## LiCeBe2H8 (P-3)
HSE06 hybrid DFT results
computed E_gap: 3.39 eV

## MoPt2Si3 (Pmc21)
r2SCAN meta-GGA results
computed E_gap: 0.00 eV